First-principles data

HSE06 on r2SCAN geometries run on amorphous GaZnO_x (Ga/Zn = 1/2), O atom (bonded to 2 Ga and 1 Zn; 3.90 Å from the defect) at an O vacancy holding one H (charge -1; as H on metal; the missing O was bonded to 1 Ga and 2 Zn; nearest metals Zn at 1.3 Å, Zn at 2.0 Å, Ga at 2.7 Å, Ga at 3.2 Å and Ga at 3.4 Å) (remark: such values missed their lab check; a learned potential made the glass; metals trap two of the electrons, and in HSE06 such forms are almost never as stable as charge +1) finished: ¹⁷O QCC (C_Q) = 5.36 MHz
rev-vdW-DF2 run on bare Rh(111) substrate, ordered monolayer of the carboxylic acid C7H5F9O2 (R-COOH → RCOO* + ½ H2, R = 1H,1H,2H,2H-perfluorohexyl), molecular coverage 2.3 nm⁻², 1 per periodic cell (remark: this kind of calculation missed its lab check; such changes were mostly too negative) finished: coating-induced work function change = -0.73 eV
G0W0@ωB97X-D3(BJ)//ωB97X-D3(BJ) run on gaseous Co(C2Me2)(CO)2(NO), name: (2-butyne)dicarbonyl(nitrosyl)cobalt (remark: not checked against measurements; spin-contaminated) finished: binding energy of occupied level 25, counted from the highest, with levels of like energy grouped = 16.7 eV, binding energy of occupied level 26, counted from the highest, with levels of like energy grouped = 16.8 eV, binding energy of occupied level 27, counted from the highest, with levels of like energy grouped = 18.9 eV, binding energy of occupied level 28, counted from the highest, with levels of like energy grouped = 19.1 eV, binding energy of occupied level 29, counted from the highest, with levels of like energy grouped = 20.2 eV, binding energy of occupied level 30, counted from the highest, with levels of like energy grouped = 21.8 eV
HISS run on Si_2O≡Si dangling bond near the Si(001)/Al2O3 interface, 0.6 Å into the Si from interface 2, the lower (001) face of Si against Al2O3, total charge 0, reaction: Si-F + H2O → Si-OH + HF (remark: one path at one site in one model; an end point may not be fully relaxed; the path dips below its end; not checked against measurements) finished: final-state energy EFS measured from the neutral passivated site and gas-phase H2O at infinite separation = 0.61 eV
r2SCAN+rVV10 run on amorphous SrTiO3, reaction Sr-O + H2 → Sr-H + H-O of one molecule with one Sr-O bond, mean over 3 typical bonds (remark: barely checked against measurements; a learned potential made the glass; probably about 0.2 eV too low, to judge by coupled cluster on molecules; the search is unsure in glasses with a metal; reducing the cations instead may be far more favourable; many such bonds gave no path; at some sites the attacked bond doesn't fully break) finished: ETS (vs. free gas + empty glass) = 1.65 eV
ωB97X-D3(BJ) run on gas-phase proton-transfer reaction SiHFI2 + HF → SiF2I2 + H2 finished: interatomic distance R(Si-F) of the newly created bond in the first product = 1.58 Å, Mayer bond index for the Si-F bond formed in the first product = 1.19, Hirshfeld charge q(Si) in the first product = 0.39 e, internuclear distance R(H–H) of the bond created in the second product = 0.76 Å, second-product Mayer bond order for the new H-H bond = 1.00
RPBE on rescaled rev-vdW-DF2 geometries run on Ag_Ti in the outermost atomic layer of Ti(0001) (remark: the same calculation in rev-vdW-DF2 missed its lab check on pure metals; magnetic, but relaxed without spin) finished: substitution energy E_sub (Ag on the Ti site, elemental solid reference states) = -0.61 eV, E_seg (vs. equivalent site 4.5 Å deep, negative when this site is preferred) = -0.83 eV
r²SCAN run on amorphous In-Ga-Zn oxide (In:Ga:Zn = 1:3:6), Ga atom (bonded to 4 O; 3.67 Å from the defect) at an O vacancy (charge 0; the missing O was bonded to 1 Ga and 3 Zn; nearest metals Ga at 1.6 Å, Zn at 1.7 Å, Zn at 1.8 Å, Zn at 2.7 Å and Zn at 3.0 Å) (remark: such values missed their lab check; a learned potential made the glass; the sign means little, as η is near 1) finished: C_Q (e²qQ/h) of ⁷¹Ga = 19.2 MHz, electric-field-gradient (EFG) asymmetry η = 0.96
LAK on r2SCAN geometries run on amorphous InGaO_x (In/Ga = 1/1), O atom (bonded to 3 In; 3.09 Å from the defect) at an O vacancy (charge 0; the missing O was bonded to 3 In and 1 Ga; nearest metals Ga at 1.6 Å, In at 2.1 Å, In at 2.3 Å, In at 2.6 Å and In at 3.2 Å) (remark: such values missed their lab check; a learned potential made the glass) finished: ¹⁷O QCC (C_Q) = 5.73 MHz
r2SCAN+rVV10 run on perovskite-phase SrHfO3 with 1 magnesium and 1 tungsten co-substituted for hafnium in every 8 formula units, stress-free P-1 structure, most stable ordering found, pseudocubic frame with a ≤ b ≤ c (remark: this method missed its lab check) finished: frequency of the a-polarised soft phonon = 82 1/cm, soft TO mode frequency for E ∥ b = 77 1/cm, soft-mode frequency along the c axis = 136 1/cm, soft-mode dielectric strength normalised to the sum over all polar phonons (E ∥ a) = 0.12, relative contribution of the soft mode to the lattice dielectric constant along b = 0.12, relative contribution of the soft mode to the lattice dielectric constant along c = 0.17
HSE06 run on a Ge dangling bond (backed by two Ge and one Si) near the interface of SiO2 on relaxed Si0.25Ge0.75(001), 0.5 Å into the Si0.25Ge0.75 from interface 2, total charge 0, reaction: Ge• + HF → Ge-F + H (remark: one path at one site in one model; not checked against measurements) finished: reaction energy = 1.51 eV
r²SCAN run on amorphous InZnO_x (In/Zn = 1/1), In atom (bonded to 6 O at 2.14 to 2.45 Å), quenched, defect-free, sample ID 7 (remark: such values missed their lab check, which had only other elements; a learned potential made the glass) finished: C_Q (e²qQ/h) of ¹¹⁵In = 152 MHz, electric-field-gradient (EFG) asymmetry η = 0.67